Calculated properties

## Y2Rh5P2 [P4/mmm]
r2SCAN+rVV10 results
heat of formation: -1.1 eV atom⁻¹

## CsRb2ReO4 [#121]
LDA results
remark: doubtful
hole effective mass (harmonic mean over directions): 2.913 m₀

## LiAgSO4 [I-4]
PBEsol+D3(BJ) results
cell volume per atom: 13 Å³ per atom

## Ag2NiSn [#156]
r2SCAN results
cell volume per atom: 18 Å³ per atom